Computed values

compound  symmetry  case  theory  total energy per atom referenced to zero strain [meV atom⁻¹]  mean in-plane stress σ_∥ (positive = tensile) [GPa]
Hf2SnSiO8  I-4m2  +2% biaxial strain in the (001) plane, other dimensions held  DFT (PBEsol)  12.16  7.863